compound  case  method  remark  result
monoclinic β-Ga$_{2}$O$_{3}$ (C2/m) with 5.56% of the O atoms replaced by Cl (3.2×10²¹ cm⁻³)  periodic array of neutral dopants, site beside 3 Ga (1 of them tetrahedral), at the undoped r2SCAN lattice  r2SCAN  not checked against measurements  difference in Fermi level depth in the conduction band (with SOC minus without, undoped host, rigid bands, equal electron count) 0.000 eV
diamond-structure Si (Fd-3m) in which In replaces 1.56% of the atoms (N_In = 7.7×10²⁰ cm⁻³)  periodic array of neutral dopants, at the undoped r2SCAN lattice  r2SCAN  not checked against measurements  (E$_{VBM}$ − E$_{F}$)_SOC − (E$_{VBM}$ − E$_{F}$)_noSOC for the rigid-band pristine host with the same number of holes 0.015 eV
InP (F-43m) with 6.25% of the P atoms replaced by Te (1.2×10²¹ cm⁻³)  periodic array of neutral dopants, at the undoped r2SCAN+rVV10 lattice  r2SCAN  not checked against measurements  difference in Fermi level depth in the conduction band (with SOC minus without, undoped host, rigid bands, equal electron count) -0.002 eV
P-doped 4H-SiC (P6₃mc, 1.3×10²¹ cm⁻³, 2.78% of Si sites substituted)  periodic array of neutral dopants, site beside 4 C (quasi-cubic), at the undoped r2SCAN lattice, site symmetry 3m  r2SCAN  not checked against measurements; another form is close in energy, and other methods may prefer it  difference in Fermi level depth in the conduction band (with SOC minus without, undoped host, rigid bands, equal electron count) 0.000 eV
monoclinic β-Ga$_{2}$O$_{3}$ (C2/m) with 8.33% of the Ga atoms replaced by Nb (3.2×10²¹ cm⁻³)  periodic array of neutral dopants, site beside 6 O, at the undoped r2SCAN lattice, site symmetry m  r2SCAN  not checked against measurements; dopant states pin the Fermi level, so the carrier count is an estimate  difference in Fermi level depth in the conduction band (with SOC minus without, undoped host, rigid bands, equal electron count) 0.000 eV
diamond-structure Si (Fd-3m) in which Al replaces 1.85% of the atoms (N_Al = 9.2×10²⁰ cm⁻³)  periodic array of neutral dopants, at the undoped r2SCAN lattice  r2SCAN  not checked against measurements  (E$_{VBM}$ − E$_{F}$)_SOC − (E$_{VBM}$ − E$_{F}$)_noSOC for the rigid-band pristine host with the same number of holes 0.015 eV
Cl-doped 2H-WS$_{2}$ (P63/mmc) with 2.08% of S sites substituted (7.7×10²⁰ cm⁻³)  bulk layered crystal, periodic array of neutral dopants, at the undoped r2SCAN+rVV10 lattice  r2SCAN on r2SCAN+rVV10 geometries  not checked against measurements  difference in Fermi level depth in the conduction band (with SOC minus without, undoped host, rigid bands, equal electron count) -0.007 eV
SnO$_{2}$ (P42/mnm) doped on the O site at an atomic ratio H/(H+O) of 2.08% (1.1×10²¹ cm⁻³)  periodic array of neutral dopants, at the undoped r2SCAN lattice  r2SCAN  not checked against measurements  difference in Fermi level depth in the conduction band (with SOC minus without, undoped host, rigid bands, equal electron count) -0.001 eV